{"compound": "cubic cesium titanium iodide", "method": "r2SCAN meta-GGA", "mass density [g/cm^3]": 4.52, "formation energy with respect to competing phases [meV/atom]": -46, "cohesive energy [eV atom⁻¹]": 2.84}
{"compound": "Sr4PtO6", "space_group": "Cmce", "method": "r2SCAN meta-GGA", "mass density [g/cm^3]": 6.45, "formation energy with respect to competing phases [meV/atom]": 42, "cohesive energy [eV atom⁻¹]": 5.17}